Q: What does DFT-PBEsol give for Na_{Ti} in B11 AuTi (x_Na = 5%)?
A: The D(E) averaged from about 0.4 eV below to about 0.4 eV above EF is 0.697 states/eV per atom.